First-principles data

MgSc2Au (P4/mmm) / SCAN+rVV10 / cell volume per atom: 20 Å3/atom